DFT results

compound  case  theory  remark  ⁷¹Ga quadrupole coupling constant (C_Q) [MHz]
amorphous InGaZnO4 of low density (5.24 g/cm³)  Ga atom (bonded to 4 O at 1.80 to 1.90 Å), defect-free, quenched sample 1  r2SCAN with semicore states  such values missed their lab check; a learned potential made the glass; the sign means little, as η is near 1  -21.1